Compound, Case, Theory, Remark, Energy difference ΔE with respect to the Pm-3m phase [meV/atom]
cubic barium tin oxide, started as Amm2, DFT-PBE, doubtful: it includes the strain energy of another functional's geometry, -0.02